Calculated properties

DFT (PBE) run on gallium antimonide, (110) surface plane, slab thickness = 13.2 Å finished: electron affinity (EA) = 4.1 eV; vs measured: electron affinity = 4.06 eV (single crystal, (110) face, photoelectric threshold minus gap)